{"compound": "tetragonal Fe2B", "space_group": "I4/mcm", "system": "Ge substituting for Fe, 1 in 16", "method": "EV93", "DOS near EF (about ±0.4 eV) [states/eV per atom]": 0.649, "degree of spin polarisation around EF [%]": -35.49, "M_tot per cell [μ_B]": 29.97, "maximum local spin moment [μ_B]": 2.252}
{"compound": "Cu3In", "space_group": "P63/mmc", "system": "substitutional magnesium impurity at the indium site, substituted fraction x = 1/6", "method": "DFT-r2SCAN", "DOS near EF (about ±0.4 eV) [states/eV per atom]": 0.305}
{"compound": "Y4Zn3In", "space_group": "R-3m", "system": "substitutional lead impurity at the indium site, substituted fraction x = 1/4", "method": "DFT-HSE06", "DOS near EF (about ±0.4 eV) [states/eV per atom]": 0.560}
{"compound": "NbMo7", "space_group": "R-3m", "method": "HISS", "DOS near EF (about ±0.4 eV) [states/eV per atom]": 0.374}
{"compound": "TaIrCoAl", "space_group": "P4mm", "system": "substitutional niobium impurity at the tantalum site, substituted fraction x = 1/8", "method": "DFT-PBEsol", "DOS near EF (about ±0.4 eV) [states/eV per atom]": 0.634}
{"compound": "CaNi4AsP2", "space_group": "P4/mmm", "system": "neutral P-on-As antisite, 32-atom cell", "method": "vdW-DF3-opt1", "DOS near EF (about ±0.4 eV) [states/eV per atom]": 0.636}
{"compound": "AgSn2TeSe3", "space_group": "R-3m", "system": "neutral silver vacancy, 28-atom simulation cell", "method": "DFT-HSE06", "DOS near EF (about ±0.4 eV) [states/eV per atom]": 0.316}
{"compound": "Mn27Co2", "space_group": "Cm", "system": "far configuration", "method": "TM", "remark": "doubtful", "DOS near EF (about ±0.4 eV) [states/eV per atom]": 1.027, "degree of spin polarisation around EF [%]": 4.26, "M_tot per cell [μ_B]": 26.74, "maximum local spin moment [μ_B]": 3.456}
{"compound": "Nb8Pd", "space_group": "I4/mmm", "method": "rSCAN", "DOS near EF (about ±0.4 eV) [states/eV per atom]": 0.897}
{"compound": "La2Pt5Zn5", "space_group": "Pmmm", "system": "substitutional iron impurity at the platinum site (next to 6 Zn), substituted fraction x = 1/10", "method": "HSE12s", "DOS near EF (about ±0.4 eV) [states/eV per atom]": 0.396, "degree of spin polarisation around EF [%]": -1.16, "M_tot per cell [μ_B]": 3.735, "maximum local spin moment [μ_B]": 3.723}
{"compound": "L12 Pt3Sn", "space_group": "Pm-3m", "system": "substitutional beryllium impurity at the platinum site, doped with 8.33% beryllium", "method": "DFT-HSE06", "DOS near EF (about ±0.4 eV) [states/eV per atom]": 0.271}
{"compound": "Pd2CuAgBr12", "space_group": "C2/m", "method": "r2SCAN+D3(BJ)", "DOS near EF (about ±0.4 eV) [states/eV per atom]": 0.440, "energy of mixing ΔE_mix (reference states: PdCuBr6 and PdAgBr6, both in space group C2/m) [meV per atom]": 1.674}